Ge2HfTa (P4/mmm) by rev-vdW-DF2 -> elastic Debye temperature 292.1 K
Fe3Ni (Pm-3m), on the lattice of Fe3Pt by GGA-PBEsol -> mean distance to the nearest neighbour 2.597 Å, mean distance from the Ni site to its 12 nearest neighbours 2.597 Å
Al4SbP3 (P-43m), +2% uniaxial strain along [001] by HSE06@PBE -> theoretical smallest direct gap 1.184 eV
ordered Sn0.5Si0.5O2 (Cmmm) by GGA-PBE -> volume 10.3 Å³ per atom
bismuth oxysulfide (Bi2O2S) (I4/mmm) by PET-OMAD-S (machine-learned potential) -> volume 17.4 Å³ per atom
AgCuCoSn (F-43m) by DFT-LDA -> density of states within about 0.2 eV of the Fermi level 0.708 states/eV per atom, mean Fermi velocity 4.723 10⁵ m/s, largest spin moment on one atom 0.000 μB
TaWMoS6, sheet, -1.2% biaxial strain in its plane by GGA-PBEsol -> work function 5.75 eV
Co6NiRh (Pm) by PET-OMat-S (machine-learned potential) -> shear modulus (Hill average) 95.71 GPa, Young's modulus (Hill average) 237.5 GPa
ordered AlP0.5As0.5 (P3m1), -2% biaxial strain in the (0001) plane by DFT-LDA -> strain normal to the (0001) plane 1.134 %
AlRu5Ta2Ti2 (Amm2) by GGA-PBEsol -> volume 14.5 Å³ per atom
AsInNi2O6 (R3) by GGA-PBE -> net moment 0.01 μB per atom
C2SiZr (Pm) by GGA-PBEsol -> volume 11.8 Å³ per atom
PtSiZr (F-43m), -1% biaxial strain in the (001) plane by PET-MAD-S 1.6+D3(BJ) (machine-learned potential) -> lowest optical phonon at the zone centre (negative if imaginary) 224.9 cm⁻¹
silicon diselenide (SiSe2) (Ibam), -2.4% uniaxial strain along [001] by PET-OMAD-S+D3(BJ) (machine-learned potential) -> energy relative to the unstrained cell 4.021 meV/atom, uniaxial stress, positive in tension -2.063 GPa
CuAu-type NiPt, at 4 GPa by AM05 (remark: without LO-TO splitting) -> top optical phonon 249 cm⁻¹
Co6HfZr2Si6 (C2/m) by GGA-PBEsol -> volume 13.1 Å³ per atom
AlGa3InN8Y3 (Pm), +3% uniaxial strain along [001] by GGA-PBE -> lattice constant a 5.935 Å, lattice constant b 3.458 Å, lattice constant c 11.41 Å, density 5.174 g/cm³, mean distance to the nearest neighbour 2.038 Å, shortest distance from In to its first shell of neighbours 2.137 Å
Pb4SeSnTe4 (R3m) by DFT-LDA -> volume 30.7 Å³ per atom
KLaTi2O6 (Amm2), +1% uniaxial strain along [100] by GGA-PBEsol -> volume 11.8 Å³ per atom
ordered Ge0.875Si0.125 (Amm2) by GGA-PBE -> longest distance from Si to its first shell of neighbours 2.461 Å
PtS2Te2W (Cm) by GGA-PBE (remark: doubtful: it includes the strain energy of another functional's geometry) -> energy of formation -0.26 eV per atom
tellurium (Te) (Pm-3m), started as R-3m by PET-OMAD-S (machine-learned potential) (remark: doubtful: it includes the strain energy of another functional's geometry) -> energy relative to the C2/m structure 0.41 meV/atom
IInO3 (P6322), on the lattice of LiIO3 by GGA-PBEsol -> density of states within about 0.2 eV of the Fermi level 0.279 states/eV per atom
GeIn2O7Si (Cm) by AM05 (remark: doubtful) -> hole mass (harmonic mean over directions) 1.774 m_e